r²SCAN+rVV10 gives the (010) surface plane of Ge2SeS (Pmc2_1) a surface energy of 0.33 J/m².